Computed values

Sc4HfTi3Ir6 in Cm by DFT (r2SCAN) -> E_form -1.01 eV/atom
MnPdO4 in C2/m, 2D sheet, 1 layer by hybrid DFT (HSE06) (remark: not the ground state) -> net magnetic moment μ 0.50 μ_B/atom
HfSnS4 in P21/m, sheet, 2 layers by HSE12 -> valence band maximum below the vacuum level 7.42 eV
AgCuS in Pnma by DFT (PBEsol) -> E_form -0.12 eV/atom